Simulation summary

Oxygen vacancies in IGZO in R3m (ordered model, O site with 1 Ga and 3 Zn neighbors, q = +2, defect density 1e20 cm⁻³, without phonon-carrier scattering) was studied in r2SCAN + T-matrix and Boltzmann transport (remark: this method missed its lab check on dopants that give free carriers; the defect's scattering is probably a little low; the real, disordered material conducts heat much less well; a lower structure may have been missed; this charge state may not be the stable one), where its lattice thermal conductivity at 300 K (perpendicular to c) equals 19.9 W/(m K) and its lattice thermal conductivity at 300 K (along c) equals 15.4 W/(m K).
Within PBEsol, Mg-doped wurtzite ZnO with Mg on 16.7% of cation sites ((0001) thin film under +1% biaxial strain, one quasirandom Zn₄₀Mg₈O₄₈ supercell) (remark: the same calculation in HSE06 missed its lab check) is found to have a calculated band gap (counting any defect levels) of 1.11 eV.
Within ωB97M-V/SMD//B3LYP-D4, the second transition state in the aqueous oxidation of the Si-Si bond of Si(OH)2F-SiH3 (a cluster model of silicon) by peracetic acid (3 further explicit waters, etchant at 1 mol/L, multistep oxidation; at this point: Si-O forms, Si-Si breaks, O-O breaks and H transfer) is found to have a Si-Si Wiberg bond order (bond to the leaving group) of 0.69, an intrinsic atomic orbital charge on the central Si of 1.64 e and an intrinsic atomic orbital charge on the leaving Si of 0.33 e.
Within r2SCAN+rVV10, MeCHO adsorbed on amorphous HfO2 with 6.7 OH per nm² (coverage 0.84 per nm², intact) (remark: one small patch, and a learned potential made the glass; a bond of the surface opens) is found to have a net Bader charge on the adsorbate of -0.13 e and a vacuum level shift on adsorption of 0.19 eV.
Within HSE06 on r2SCAN geometries, an O atom (bonded to 4 Ga; 3.53 Å from the defect) at an O vacancy holding one H (charge -1; as H on metal; the missing O was bonded to 3 Ga; nearest metals Ga at 1.3 Å, Ga at 1.6 Å, Ga at 2.6 Å, Ga at 3.5 Å and Ga at 3.5 Å) in amorphous Ga₂O₃ (remark: such values missed their lab check; a learned potential made the glass; metals trap two of the electrons, and in HSE06 such forms are almost never as stable as charge +1) is found to have a quadrupole coupling C_Q of ¹⁷O of 2.94 MHz.
The reaction N-H* + HfCl4 → N-HfCl3* + HCl at a full inhibitor layer of 2,2,6,6-tetramethyl-3,5-heptanedione (enol) (bound by Hthd + NH2* → C11H19O2* + NH3; 1.7 per nm²) on amorphous Si₃N₄ surface with 4.3 NH₂ nm⁻² and 4.3 NH nm⁻² (simulation cell cross-section 1.16 nm²) was studied in optB88-vdW//r2SCAN+rVV10 (remark: not checked against measurements; its edge-sharing tetrahedra may be unusually reactive; one patch of a glass that a learned potential made; the slab has a lower form), where its reaction energy (from the separated reactants to the separated products) equals 1.18 eV.
Within r2SCAN+rVV10//rev-vdW-DF2, cyclo[C(CHC)CH(O)CHCHCHCH](ads) + O(ads) → cyclo[C(CHC)CH(O)CCHCHCH](ads) + OH(ads) on Ru(101̄5) (remark: the same calculation in rev-vdW-DF2 missed its lab check) is found to have an activation barrier from the separately adsorbed reactants of 1.97 eV.
Within r²SCAN, amorphous HfO₂ with one added Cu atom (q = +2, EF = Eg/2 above the VBM, average of the lowest-energy sites of all cells) (remark: not checked against measurements; a learned potential made the glass; the glass settled further in some cells) is found to have a solution energy (against bulk Cu) of 1.64 eV and a solution energy (against a free Cu atom) of -2.26 eV.